1. hydroxyl-covered monoclinic ZrO2(-111) with a bridging OH density of 4.5 × 10¹⁴ cm⁻², surface Zr atom (bonded to 6 O, and to C of the adsorbate; 1.8 Å below the adsorbate-free surface's top heavy atom) beside intact adsorbed AlEt3, adsorbed at an areal density of 0.75/nm²: r2SCAN+rVV10 (remark: a bond of the surface opens) smallest bond length d(Zr–O) 2.07 Å, distance from Zr to its farthest bonded O neighbor 2.18 Å, d(Zr–C_ads) 2.88 Å